r2SCAN+rVV10 run on HgBiSb (No. 11) finished: shear modulus = 7.3 GPa, Young's modulus = 19.2 GPa, Poisson ratio = 0.31, density = 8.71 g/cm³, hydrostatic bulk modulus = 14.9 GPa, universal anisotropy index = 3.5
r2SCAN+rVV10 run on UO2F2 (No. 166) finished: shear modulus = 25.8 GPa, Young's modulus = 64.6 GPa, Poisson ratio = 0.25, density = 6.67 g/cm³, hydrostatic bulk modulus = 17.0 GPa, universal anisotropy index = 7.0 [experimental value: density = 6.37 g/cm³ (computed from X-ray data)]
r2SCAN+rVV10 run on NiAs-type MgTe (No. 194) finished: shear modulus = 25.4 GPa, Young's modulus = 65.6 GPa, Poisson ratio = 0.29, density = 4.85 g/cm³, hydrostatic bulk modulus = 51.8 GPa, universal anisotropy index = 0.20 [experimental value: MgTe (wurtzite, P63mc): density = 3.86 g/cm³ (calculated density)]
r2SCAN+rVV10 run on Y4Bi3P (Cmmm) finished: shear modulus = 41.5 GPa, Young's modulus = 103 GPa, Poisson ratio = 0.24, density = 7.28 g/cm³, hydrostatic bulk modulus = 66.6 GPa, universal anisotropy index = 0.93
r2SCAN run on CaMg3Zn3 (P63/m) finished: shear modulus = 15.5 GPa, Young's modulus = 41.4 GPa, Poisson ratio = 0.33, density = 3.58 g/cm³, hydrostatic bulk modulus = 37.9 GPa, universal anisotropy index = 2.3
r2SCAN run on LaCoAl (No. 12) finished: shear modulus = 32.4 GPa, Young's modulus = 82.1 GPa, Poisson ratio = 0.27, density = 6.18 g/cm³, hydrostatic bulk modulus = 53.4 GPa, universal anisotropy index = 4.7
r2SCAN run on NaCd2GaS4 (No. 121) finished: shear modulus = 15.6 GPa, Young's modulus = 42.3 GPa, Poisson ratio = 0.36, density = 3.82 g/cm³, hydrostatic bulk modulus = 48.5 GPa, universal anisotropy index = 2.1
r2SCAN run on Mo2Ru5SiB2 (P4/mbm) finished: shear modulus = 183 GPa, Young's modulus = 460 GPa, Poisson ratio = 0.26, density = 10.2 g/cm³, hydrostatic bulk modulus = 317 GPa, universal anisotropy index = 0.09